Simulation summary

compound  space group  case  theory  volume per atom [Å^3/atom]
monoclinic HZO (HfZrO4)  Pc  (001)-plane biaxial strain: -1%  DFT-PBEsol  10.9
K4NiBi2  C2221  -  DFT-PBE  39.6